Simulation summary

When S4Sc6Se (No. 12) is calculated with DFT-PBEsol, the cell volume per atom is 18.5 Å³ per atom. Experiment gives AsB (F-43m) a smallest direct gap of 4.12 eV (298 K, ellipsometry). We ran evGW0 from r²SCAN on wurtzite AsB (No. 186) and found that its lowest direct quasiparticle bandgap at the evGW₀ level is 3.19 eV. We ran DD-r²SCANH with spin-orbit coupling on ZnGa10Al2As2Se13 (Cm) and found that its lowest direct band-to-band transition energy minus band gap in DD-r2SCANH is 0.01 eV. We ran hybrid DFT (HSE06) on Hf2InK2N3O2 (No. 166) and found that its calculated direct band gap is 2.55 eV, its ρ is 7.36 g/cm³ and its ΔE vs. competing phases is 109 meV/atom. We ran DFT (r2SCAN) on Al2CaNb2O10Sr (No. 7) and found that its ΔHf is -3.21 eV atom⁻¹. We ran DFT (r2SCAN) on the (01-1) surface plane of HgO5Ti2 (No. 2) and found that its surface energy γ is 0.46 J m-2. When Pd2PoRb4SSe2 (No. 25) is calculated with vdW-DF3-opt2, the net magnetic moment μ is 0.00 μB/atom. We ran hybrid DFT (HSE06) on HfPt2 (No. 225) and found that its calculated electronic band gap is 0.00 eV. When CsNb3Se3 (P21/m) is calculated with DFT (r2SCAN), the maximum local moment m_max is 0.06 μB and the absolute DOS spin polarization at EF is 0.00 %. We ran DFT (r2SCAN) on Be4MoO7 (No. 186) (temperature: 300) and found that its lattice thermal conductivity along the most conductive direction at 300 K (BTE, r2SCAN) is 31.42 W m⁻¹ K⁻¹, its direction-averaged phonon thermal conductivity of the isotopically pure crystal at 300 K from the Boltzmann transport equation with r2SCAN is 30.92 W m⁻¹ K⁻¹, its proportion of heat-carrying phonon scattering due to four-phonon interactions in an r2SCAN BTE calculation at 300 K is 2.5 %, its phonon mean free path at which the normalized cumulative κL reaches 0.5 (BTE with r2SCAN, T = 300 K) is 192.4 nm, its κ_lat along the a axis at 300 K from the phonon Boltzmann equation in r2SCAN is 28.24 W m⁻¹ K⁻¹ and its b-axis lattice thermal conductivity at 300 K from the Boltzmann transport equation with r2SCAN is 28.24 W m⁻¹ K⁻¹. When the (102) surface plane of O4Pt2Ti (No. 141) is calculated with r²SCAN+U, the surface energy γ is 0.98 J m-2. We ran r²SCAN+rVV10 on Cu2SiTe4Tl2 (No. 72) and found that its ρ is 7.16 g/cm³, its ΔE vs. competing phases is 41 meV/atom, its E_coh is 3.26 eV atom⁻¹ and its density of states at the Fermi level is 0.08 per eV per atom. When the (101) surface of Tl3ReO6 (P-1) is calculated with DFT (r2SCAN), the surface energy γ is 0.10 J m-2. When Pd3ScTi (No. 107) is calculated with DFT (r2SCAN), the r.m.s. velocity on the Fermi surface is 4.40 10⁵ m/s, the intraband plasma frequency for a-axis polarisation is 4.43 eV, the plasma frequency for light polarized along b is 4.43 eV and the plasma frequency ωp along c is 2.24 eV. We ran DFT (r2SCAN) on the (111) surface plane of Nb2Ni (No. 69) (without spin polarization) and found that its work function is 4.29 eV. We ran r²SCAN+rVV10 on In4PdRh3 (No. 229) and found that its ΔHf is -0.53 eV atom⁻¹. We ran r²SCAN+rVV10, from the elastic constants on AsPSrTh (No. 216) and found that its polycrystalline P-wave velocity VP is 4.57 km s⁻¹, its S-wave velocity VS of the polycrystalline aggregate is 2.69 km s⁻¹ and its elastic Debye temperature is 288 K. We ran DFT (r2SCAN) on the (210) surface of half-Heusler ZrCoSb (F-43m) (no spin) and found that its surface energy γ is 2.03 J m-2. When Ag3Te3Y (No. 148) is calculated with G0W0@r²SCAN (with r²SCAN's spin-orbit coupling added), the calculated minimum direct band gap (G0W0+SOC) is 1.68 eV and the calculated ΔEg (direct minus fundamental, SOC-corrected G0W0) is 0.00 eV. We ran DFT (r2SCAN) on AlP (P42/mnm) and found that its net magnetic moment μ is 0.00 μB/atom. We ran r²SCAN+rVV10 on the (010) surface plane of BH4P (No. 19) and found that its surface energy γ is 0.09 J m-2. When Al6Sb4Te3 (No. 9) is calculated with r²SCAN+rVV10, the cell volume per atom is 30.3 Å³ per atom. When CaFe3Na4O16P4 (No. 2) is calculated with r²SCAN+U, with HSE06's ε∞, the highest phonon frequency at Γ with the non-analytical term correction is 1157 1/cm and the 1/ε∞ − 1/ε_0 is 0.275. When ScTeS (P-1) is calculated with hybrid DFT (HSE06), the calculated electronic band gap is 1.08 eV.